the step from cyclo[C(CH(CH3)2)CHCC(CH3)(O)CHCH]* and O* (initial state) to cyclo[C(CH(CH2)(CH3))CHCC(CH3)(O)CHCH]* and OH* (final state) on the Ru(10-15) facet was studied in RPBE//rev-vdW-DF2, where its activation barrier from the separately adsorbed reactants equals 1.61 eV. the reaction MoO2(CH3)Cl* + H* → MoO2Cl* + CH4* on the Mo(321) surface was studied in r²SCAN+rVV10//rev-vdW-DF2 (remark: the same calculation in rev-vdW-DF2 missed its lab check; the saddle is only one stage's, and another may be higher; DFT didn't follow the whole path), where its activation barrier from the separately adsorbed reactants equals 1.40 eV.